MgZn2O3 [Cm, #8], +2.4% uniaxial strain along [100], other dimensions held
functional: PET-OMat-S (machine-learned potential)
energy relative to the unstrained cell: 3.935 meV/atom
uniaxial stress, positive in tension: 4.207 GPa

NaLiVO2 [Pm, #6]
functional: rSCAN
magnetic moment: 0.0 μB per atom

TbCrB4 [Pbam, #55]
functional: DFT-PBE
formation energy: -0.7 eV per atom

Hf3ZrO8 [I-42m, #121], +2.4% biaxial strain in the (100) plane
functional: PET-OMAD-S (machine-learned potential)
volume: 11 Å³ per atom

RuCoIrSi6 [Imm2, #44]
functional: SevenNet-l3i5 (machine-learned potential)
remark: doubtful: it relaxed to a cell whose proportions differ from the given one's by over 8%
volume: 14 Å³ per atom

Si3C5 [P-43m, #215], -1.5% biaxial strain in the (001) plane
functional: GFN1-xTB (tight binding)
energy relative to the unstrained cell: 6.232 meV/atom
mean in-plane stress, positive in tension: -6.987 GPa

PtNi5 [P2/m, #10], +0.75% uniaxial strain along [010]
functional: MEAM (force field)
volume: 12 Å³ per atom

BaPbZr2O6 [Pmm2, #25]
functional: vdW-DF
computed band gap: 3.3 eV